* substitutional Al on an Ga site near the amorphous Al2O3/amorphous InGaZnO4 interface, 5-coordinated site (all O) in amorphous InGaZnO4, 0.3 Å away from interface 2: HISS (remark: one site in one model; a metastable level in HSE06; involves a charge at which the stack's own anions bond to each other; not converged with the cell's size; the same calculation in HSE06 missed its lab check) transition level above valence band of amorphous InGaZnO4 (+2/+1) 2.35 eV
* substitutional C on an O site near the amorphous HfO2/amorphous InGaZnO4 interface, in the amorphous InGaZnO4, 0.9 Å away from interface 1: hybrid DFT (HSE06) (remark: one site in one model; one charge is only metastable; the glass itself may hold the carrier; includes a wider rearrangement of the stack; this method missed its lab check) transition level above valence band of amorphous InGaZnO4 (+4/+2) 3.39 eV, transition level above valence band of amorphous InGaZnO4 (+1/0) 3.03 eV
* C on O's site with added H near the interface of amorphous SiO2 on amorphous InGaZnO4, 2.2 Å into the amorphous InGaZnO4 from interface 2: hybrid DFT (HSE06) (remark: one site in one model; a metastable level; the passivant doesn't stay bonded at the defect; includes a wider rearrangement of the stack; an unsure charge correction; this method missed its lab check) transition level above valence band of amorphous InGaZnO4 (+4/+3) 1.52 eV